Calculated properties

- orthorhombic Ti-Rh-Pt-Cu compound TiRhPtCu (space group Pmmm), under an applied pressure of 1.5 GPa: r²SCAN calculated band gap 0.00 eV
- 2H-SiC, initial structure: wurtzite: HSE06 calculated band gap 3.16 eV; vs experiment: band gap 3.2 eV (2H)